[r2SCAN+rVV10] Bi₂CaO₄ (space group C2/m): formation energy = -1.89 eV per atom